First-principles data

orthorhombic Cu₂MnSn (space group No. 63), (100)-plane biaxial strain: -0.75%
functional: DFT-PBEsol
density of electronic states g(E) within roughly 0.2 eV on either side of the Fermi level: 0.502 states/eV per atom
spin polarisation near the Fermi level: -19.84 %
largest single-site spin moment (m_max): 3.118 Bohr magnetons
energy relative to the unstrained structure: 1.196 meV/atom
avg. in-plane stress (+ = tension): -1.571 GPa
experiment: unstrained Cu2MnSn (Heusler, Fm-3m): ordered moment 4.1 μB (for Mn)

GaAlN2 (space group P3m1), +0.5% biaxial strain in the (0001) plane
functional: DFT-PBEsol
length of lattice vector a: 3.162 angstrom
unit-cell parameter c: 5.083 angstrom
density: 4.706 g/cm3
mean nearest-neighbour distance: 1.913 angstrom
minimum distance from Al to its nearest neighbors: 1.900 angstrom
distance from aluminum to the furthest atom in its first coordination sphere: 1.912 angstrom

monoclinic CoNi₃Ge₂Si₂ (space group No. 6)
functional: TPSS
density of electronic states g(E) within roughly 0.2 eV on either side of the Fermi level: 0.296 states/eV per atom

orthorhombic WO₂Br₂ (space group No. 51), +1% [100] uniaxial strain
functional: PBE0@PBE
computed bandgap: 2.40 eV

orthorhombic PdPtSi₂ (space group No. 26)
functional: PET-OMat-S (machine-learned potential)
remark: without LO-TO splitting
highest optical phonon frequency at Γ: 389 cm⁻¹

rhombohedral LiAlO₂ (space group No. 160)
functional: DFT-r2SCAN
E − E(P3m1): -167.6 meV/atom

Ba2SrTi3O9 (space group Amm2), +1.6% biaxial strain in the (001) plane
functional: DFT-PBEsol
computed bandgap: 2.00 eV

monoclinic ordered InP₀.₇₅As₀.₂₅ (space group No. 8)
functional: PET-OMAD-S (machine-learned potential)
remark: without LO-TO splitting
highest optical phonon frequency at Γ: 328 cm⁻¹

Sn2Ge2SeTe3 (space group Cm), +0.75% uniaxial strain along [001]
functional: DFT-PBE
energy relative to the unstrained structure: 0.137 meV/atom
uniaxial stress (+ tensile, − compressive): 0.209 GPa

trigonal SrMn₂As₂ (space group No. 164), (0001)-plane biaxial strain: +1%
functional: DFT-PBEsol
remark: not the ground state
out-of-plane strain normal to (0001): -0.554 %

trigonal ordered Ga₀.₂₅Al₀.₇₅N (space group No. 156)
functional: DFT-r2SCAN
orientationally averaged effective hole mass (harmonic average): 0.709 m_e

trigonal Ti₂Ni₂Cu₂Al₉ (space group No. 156), [0001], [11-20] shear strain component = +2.25%
functional: DFT-PBEsol
mean nearest-neighbour distance: 2.482 angstrom
minimum distance from Cu to its nearest neighbors: 2.412 angstrom
distance from copper to the furthest atom in its first coordination sphere: 3.120 angstrom

hexagonal MnAs (space group No. 194), in the unit cell of MnSb
functional: rSCAN
computed bandgap: 0.00 eV

tetragonal LaB₅C (space group No. 99)
functional: SCAN
total DOS at the Fermi energy: 0.195 states/eV per atom

TiSnS3Se (space group P3m1)
functional: rev-vdW-DF2
length of lattice vector a: 3.581 angstrom
unit-cell parameter c: 11.76 angstrom
density: 4.345 g/cm3
mean nearest-neighbour distance: 2.528 angstrom

rhombohedral Cu₂Al₃ (space group No. 166)
functional: EAM (force field)
remark: doubtful: it relaxed to a cell whose proportions differ from the given one's by over 8%
atomic volume: 14.9 Å³/atom